With DFT-PBE, we obtain for InGaNAs (space group P3m1) a mean density of states in a window of roughly ±0.4 eV centred on E_F of 0.108 states/eV per atom.

With DFT (LDA), we obtain for Ag_Mg in SnMgSSe (space group R3m) (1 out of 7) a cell parameter a of 3.918 angstrom, a c-axis lattice parameter of 19.37 angstrom, an average bond length at the dopant site (6 nearest neighbors) of 2.748 angstrom and a change in cell volume per atom of -0.967 %.

Calculations on a (010)-oriented surface of Si₃GeSn₂ (space group Cm) (hydrogen-terminated film, 6.2 Å thick) with DFT-PBE yield a VBM depth below vacuum of 4.70 eV.

With optB88-vdW, we obtain for the (0001) surface of α-Zr (space group P63/mmc) (15.4 Å film) (remark: doubtful: it includes the strain energy of another functional's geometry) an E_surf of 1.84 J/m2. In experiments on Zr (α (hcp), P63/mmc), the mean surface energy is 1.9 J/m².

Calculations on AgW₄ (space group I4/mmm) with DFT (LDA) yield a mean density of states in a window of roughly ±0.2 eV centred on E_F of 0.885 states/eV per atom.

With DFT-PBE, we obtain for α-MoCl3 (space group C2/m) a computed max. energy gap near E_F of 1.270 eV and a computed gap between the highest occupied and lowest unoccupied levels of 1.270 eV.

Calculations on a sheet of ZnSnS2 (space group R3m) (4 layers) with DFT (LDA) (remark: doubtful) yield an EA of 4.56 eV.

With DFT-PBE, we obtain for a neutral O vacancy (site 2 of 2) in InGa3O6 (space group R3) (40-atom cell) a mean outward relaxation of the nearest neighbours around the defect of -0.069 angstrom and a maximum host-atom displacement Δr_max of 0.502 angstrom.